Computed values

unsupported 8-cation-layer (110) slab cleaved from ferroelectric o-ZrO2 (Pca21), polar axis: c, substitution: 3 O → 2 N, substitutions per face per cell: 1, cell area: 37 Å² by r²SCAN+rVV10 (remark: not checked against measurements; the k-mesh can miss a band edge) → electron affinity from the bulk CBM, averaged over both surfaces 1.57 eV
7-cation-layer unsupported (100) slab of polar Pmn2_1 HfO2, Miller indices referred to a 3.4 × 5.1 × 3.8 Å cell, clean surface by one-shot HSE06 on r²SCAN+rVV10 orbitals and geometries (remark: not checked against measurements; it may have no barrier to the lower form; only metastable; the k-mesh can miss a band edge) → electron affinity from the bulk CBM, averaged over both surfaces 0.97 eV
isolated slab with 6 metal-atom layers built from bulk P21/c Hf0.5Zr0.5O2 in the (010) orientation, clean slab, biaxial strain ε = +3%, Hf planes alternating with Zr planes by one-shot HSE06 on r²SCAN+rVV10 orbitals and geometries (remark: not checked against measurements; the k-mesh can miss a band edge) → E_vac − E_CBM(bulk) at the surface with the higher vacuum level 3.40 eV, electron affinity (EA) based on the bulk conduction band edge, on the side where the vacuum level is lower 3.32 eV
free-standing brookite TiO2 nanosheet with (001) faces and 6 cation layers, bare slab, lateral cell dimensions optimized, areas based on the original cut, indices in the 9.2 × 5.4 × 5.1 Å basis by r²SCAN+rVV10 (remark: not checked against measurements; the k-mesh can miss a band edge) → electron affinity from the bulk CBM, averaged over both surfaces 4.78 eV